Computed values

compound	symmetry	case	functional	remark	ΔE_f [eV]
tetragonal RhPtAl2	P4/mmm, tetragonal	neutral Al on the Pt site, (001) biaxial strain ε = -2.25%, 32-atom cell, relative to the pure elements	PBE	doubtful: it includes the strain energy of another functional's geometry	1.7
Hf3N4	Fd-3m	neutral H interstitial, 28-atom cell, N-rich	PET-MAD-S 1.6+D3(BJ) (machine-learned potential)	-	1.3
orthorhombic Ta3NbC4	Cmmm, orthorhombic	neutral Ta vacancy (site 1 of 2), supercell size: 32 atoms, reference: pure elements	r2SCAN	-	4.0
monoclinic In2GeSiO7	Cm, monoclinic	neutral Si on the In site, supercell size: 33 atoms, reference: pure elements	BLYP+D3(BJ)	doubtful: it includes the strain energy of another functional's geometry	-1.3
hexagonal AgAl	P-6m2, hexagonal	neutral Al vacancy, 36-site supercell, μ_Al at the Al-rich limit	SevenNet-l3i5 (machine-learned potential)	-	0.3
monoclinic Al2B3N5	C2, monoclinic	neutral N vacancy (site 1 of 3), supercell size: 30 atoms, reference: pure elements	PBEsol	-	5.3
Zn4GeSiO8	I-4	neutral Ge-on-Zn antisite, 28-atom cell, from the pure elements	vdW-DF2	doubtful: it includes the strain energy of another functional's geometry	2.5
orthorhombic Ti2PtNiSi2	Pmn21, orthorhombic	neutral Pt on the Ti site (11-fold site), supercell size: 24 atoms, reference: pure elements	PBEsol	-	1.7
nevskite (bismuth monoselenide)	-	neutral Se vacancy (site 1 of 3), 36-site supercell, μ_Se at the Se-rich limit	r²SCAN+D3(BJ)	-	2.0
orthorhombic Mg3ZnO4	Pmm2, orthorhombic	neutral O vacancy (site 2 of 4), biaxial ε_∥ = +0.75% in (010) ({0001} in hexagonal indices), 32 atoms/cell, μ_i from the pure elements	PBE	doubtful: it includes the strain energy of another functional's geometry	4.8
tetragonal red lead	-	neutral O vacancy (site 2 of 2), 28-site supercell, μ_O at the O-rich limit	PBEsol	doubtful	2.3
CuAl3	C2/m	neutral Al-on-Cu antisite, 48-atom cell, Cu-rich	r2SCAN	doubtful	0.3